| Formula | System | Method | Remark | Result |
|---|---|---|---|---|
| bare Ru(0001) surface | reaction Ru(EtCp)(NC4H4) → Ru(EtCp)* + NC4H4* (Ru(EtCp)(NC4H4) = (ethylcyclopentadienyl)(pyrrolyl)ruthenium) at a full inhibitor layer of bis(dimethylamino)dimethylsilane (bound by SiMe2(NMe2)2 → SiC6H17N2* + ½ H2; 1.9 per nm²), less one molecule per cell,, slab cell with a surface area of 1.57 nm² | optB88-vdW//r2SCAN+rVV10 | not checked against measurements | E(adsorbed products) − E(separated reactants) -2.48 eV |
| reaction Ir(MeCp)(chd)* + O* → Ir(cyclo[CH2CHCHCHCHCH])(MeCp)* + OH* on Ir(111) | chd: 1,3-cyclohexadiene | optB88-vdW//rev-vdW-DF2 | this method puts whole depositions too far uphill | Δ<sub>r</sub>E for separately adsorbed species -2.35 eV |